CuInS2 in P1, triclinic by MACE-MPA-0 (machine-learned potential) => energy per atom referenced to the I-42d atomic arrangement 29.46 meV per atom
Ti2Pd2GaSb in Pmm2 by PBEsol (remark: doubtful: it relaxed to a cell whose proportions differ from the given one's by over 8%) => energy per atom referenced to the I-42d atomic arrangement 14.63 meV per atom
MgZnSe2 in Pmn2_1, orthorhombic by HSE06 => energy per atom referenced to the I-42d atomic arrangement -0.122 meV per atom
CuAlTe2 in Pmm2 by r²SCAN => energy per atom referenced to the I-42d atomic arrangement 8.029 meV per atom
InGaBi2 in Amm2, orthorhombic by r²SCAN (remark: doubtful: it includes the strain energy of another functional's geometry) => energy per atom referenced to the I-42d atomic arrangement 9.018 meV per atom
CdZnTe2 in Aem2, orthorhombic by PET-OMat-S (machine-learned potential) => energy per atom referenced to the I-42d atomic arrangement 2.189 meV per atom
AgAlTe2 in Pmn21 by r²SCAN => energy per atom referenced to the I-42d atomic arrangement 82.45 meV per atom
LiAlO2 in Cm by SOGGA11-X (remark: doubtful: it includes the strain energy of another functional's geometry) => energy per atom referenced to the I-42d atomic arrangement 110.2 meV per atom
CdSnAs2 in Pmn21 by SevenNet-l3i5 (machine-learned potential) => energy per atom referenced to the I-42d atomic arrangement 42.42 meV per atom
Al2PAs in P1, triclinic by HSE06 => energy per atom referenced to the I-42d atomic arrangement 2.571 meV per atom
AgAlS2 in Aem2, orthorhombic by PBEsol+D3(BJ) (remark: doubtful: it includes the strain energy of another functional's geometry) => energy per atom referenced to the I-42d atomic arrangement 64.65 meV per atom
NiGaSe2 in Amm2, orthorhombic by BLYP (remark: doubtful: it includes the strain energy of another functional's geometry) => energy per atom referenced to the I-42d atomic arrangement 19.28 meV per atom